DFT results

monoclinic Ti2LuYO7 in C2, monoclinic by MACE-MPA-0 (machine-learned potential) => bulk modulus 123 GPa
Rh8AgAu in P2/m by DFT-r2SCAN => mean distance from the Rh site to its 12 nearest neighbours 2.717 Å
monoclinic Ni6Rh3V2Ta in C2/m, monoclinic, ε_biax = +3% in the (100) plane by DFT-r2SCAN => lattice constant a 8.848 Å, lattice constant b 5.267 Å, lattice constant c 6.510 Å, density 10.33 g/cm³, mean distance to the nearest neighbour 2.560 Å, shortest distance from Ta to its first shell of neighbours 2.574 Å
orthorhombic Ti6Co5 in Immm, orthorhombic by DFT-r2SCAN => density of states within about 0.4 eV of the Fermi level 1.137 states/eV per atom, shear modulus (Hill average) 56.55 GPa, Young's modulus (Hill average) 152.7 GPa, Poisson's ratio (Hill average) 0.350, longitudinal speed of sound in a polycrystal 6.167 km/s, transverse speed of sound in a polycrystal 2.959 km/s
trigonal Mg2ZnS3 in P3m1, trigonal by DFT-HSE06 => formation energy -1.33 eV/atom
orthorhombic PtNiNb5Ti in Pmm2, orthorhombic by SevenNet-0 (machine-learned potential) => lowest optical phonon at the zone centre (negative if imaginary) 82.60 cm⁻¹
monoclinic WRh2MnO8 in P2/m, monoclinic by MACE-MPA-0 (machine-learned potential) => lowest optical phonon at the zone centre (negative if imaginary) 116.0 cm⁻¹
rhombohedral Ga3Mn4Mg in R-3m, rhombohedral by DFT-r2SCAN => magnetic moment 1.79 μB/atom
rhombohedral Pt7Ta6 in R-3m, rhombohedral by DFT-r2SCAN => density of states within about 0.4 eV of the Fermi level 0.742 states/eV per atom, shear modulus (Hill average) 80.09 GPa, Young's modulus (Hill average) 218.1 GPa, elastic constant C11 467.9 GPa, elastic constant C12 191.9 GPa, elastic constant C13 145.9 GPa
tetragonal ordered K0.25Rb0.75LiTe in I4mm, tetragonal, under biaxial strain of -1.5% in the (001) plane, other dimensions fixed by WC => electron effective mass 0.23 m_e
orthorhombic Fe2PdB in Cmcm, orthorhombic by GAM => theoretical band gap 0.00 eV
orthorhombic AlIn2BAs4 in Amm2, orthorhombic by DFT-PBEsol => volume 22.8 Å³/atom